Calculated properties

* ZB indium monophosphide, (110) face, 16.9 Å slab: PBE surface energy σ 0.59 J m-2 [experiment: surface energy 0.86 J/m² (single crystal, (110) face, indentation bend fracture)]
* SrCaPCl [P4/mmm, tetragonal], (110) face, 9.1 Å slab: MACE-MPA-0+D3(BJ) (machine-learned potential) surface energy σ 0.52 J m-2